1. silver gallium sulfide (100) surface [#31], thickness t = 7.8 Å: vdW-DF3-opt1 electron affinity 4.47 eV
2. H$_2$HgNCl [#51], freestanding sheet, 2L: r2SCAN+D4+SOC electron affinity 6.16 eV
3. Hf$_3$Zr$_2$S$_5$Se$_5$ [#8], freestanding sheet, 2L: rev-vdW-DF2 electron affinity 5.37 eV
4. CsAlTe$_2$ (100) surface [#140], thickness t = 13.4 Å: rVV10 electron affinity 3.19 eV
5. BaOsCoO$_6$ (11$\bar{2}$0) surface [#149], thickness t = 5.1 Å: HSE06 hybrid DFT electron affinity 5.10 eV
6. indium oxide (11$\bar{2}$0) surface [#148], thickness t = 11.1 Å: GGA-PBEsol electron affinity 5.82 eV [lab value: In2O3 (Ia-3): electron affinity = 4.5 eV]
7. Sr$_2$GaSbP (010) surface [#11], thickness t = 4.4 Å: DFT-LDA electron affinity 3.21 eV
8. FrK$_2$As (110) surface [#225], thickness t = 11.7 Å: HISS electron affinity 1.87 eV
9. monazite-type strontium selenate (001) surface, thickness t = 3.5 Å: HSE12s electron affinity 2.34 eV
10. LaSnSbO6(11-20) slab [P312, #149], 8.0 Å film: GGA-PBEsol electron affinity 4.66 eV
11. Sr$_2$CuGaO$_3$S (100) surface [#129], thickness t = 5.8 Å: HSE12 electron affinity 2.60 eV
12. Ba$_2$AuCuAs$_2$ (11$\bar{2}$0) surface [#187], thickness t = 8.8 Å: r2SCAN+D3(BJ)-ATM+SOC electron affinity 2.63 eV
13. Sr2ScBiO6 [P21/c], (010) surface, 5.8 Å film: r2SCAN+D3(BJ)-ATM electron affinity 3.50 eV
14. HfO2 [Pmn21], (100) surface, 5.1 Å film: r2SCAN meta-GGA electron affinity 2.16 eV [lab value: HfO2 (phase not stated): electron affinity = 2.5 eV]
15. CaMgSbI [#166], freestanding sheet, thickness 1 layer: rMS-RPBEl electron affinity 3.44 eV
16. AgBiOSe (101) surface [#129], thickness t = 11.0 Å: GGA-PBEsol electron affinity 4.69 eV
17. Ra2MgF6 [I4/mmm], (100) surface, 6.1 Å film: GGA-PBEsol electron affinity 1.90 eV
18. sodium hydrosulfide (11$\bar{2}$0) surface [#160], thickness t = 19.9 Å: MVS electron affinity 1.43 eV
19. HgZnSeTe (100) surface [#31], thickness t = 8.5 Å: GGA-PBEsol electron affinity 4.12 eV
20. Mg2BrI3 [Pm], sheet, 1 layer: r2SCAN+rVV10 electron affinity 2.39 eV
21. BiSbTe$_2$Se, freestanding sheet: LAK (remark: doubtful) electron affinity 4.38 eV
22. BaCoTe2O8(100) slab [C2/m, #12], 8.5 Å film: r2SCAN meta-GGA electron affinity 5.01 eV
23. scandium oxybromide, point defect Ti$_{\mathrm{Sc}}$ in a sheet, on 1 of 8 sublattice sites: HSEsol electron affinity 3.83 eV
24. ZrTiGe2O8 [Cmm2], (010) surface, 9.8 Å film: r2SCAN meta-GGA electron affinity 5.70 eV